DFT results

formula & symmetry & method & result \\
\hline
BiMnS2Cl & Pnma & DFT-r2SCAN & rms displacement of Bi along the a axis at 298 K 0.110 Å; rms displacement of Bi along the b axis at 298 K 0.101 Å; rms vibrational amplitude of bismuth in the c direction at 298 K 0.118 Å; rms displacement of Mn along the a axis at 298 K 0.109 Å; rms displacement of Mn along the b axis at 298 K 0.119 Å; rms vibrational amplitude of manganese in the c direction at 298 K 0.119 Å \\
Ba4Nb2TeO12 & R3m & DFT-r2SCAN & rms vibrational amplitude of barium in the c direction at 298 K 0.083 Å; r.m.s. amplitude of thermal vibration of Ba transverse to the c-axis at T = 298 K 0.083 Å; rms vibrational amplitude of niobium in the c direction at 298 K 0.060 Å; r.m.s. amplitude of thermal vibration of Nb transverse to the c-axis at T = 298 K 0.065 Å; rms vibrational amplitude of tellurium in the c direction at 298 K 0.057 Å; r.m.s. amplitude of thermal vibration of Te transverse to the c-axis at T = 298 K 0.055 Å \\